First-principles data

crystal & space group & method & result \\
\hline
NpCaLi₂Br₈ & P1̄ & r²SCAN+rVV10 & local magnetic moment on Np 2.96 μB \\
ScFe10Si2 & Immm & r2SCAN & local magnetic moment on Sc -0.49 μB; local magnetic moment on Si -0.11 μB \\
Co4NiRh2Pt2 & C2/m & r2SCAN & local magnetic moment on Ni 0.89 μB; local magnetic moment on Rh 0.90 μB; local magnetic moment on Pt 0.39 μB \\
Ir₂Rh₂Ni & Immm & r2SCAN & local magnetic moment on Ni 0.30 μB; local magnetic moment on Ir 0.07 μB \\